CdHg₂MgTe₄ (I-42m, No. 121), electrons by r²SCAN + SOC (remark: The undoped crystal's own electrons and holes change the coefficient by 10 μV/K or more up to 10¹⁸ per cm³ at 900 K, and the second set's often at heavier doping and lower temperature too. Those values hang on the gap, and on giving electrons and holes the same relaxation time. r2SCAN usually makes a gap too narrow. HSE06 gives these bands a gap of 0.85 eV) → highest power factor over relaxation time (with a coefficient of at least 100 microvolt per K, 600 K) 2.6 ×10¹⁰ W/(m K² s), highest power factor over relaxation time (with a coefficient of at least 100 microvolt per K, 900 K) 6.9 ×10¹⁰ W/(m K² s)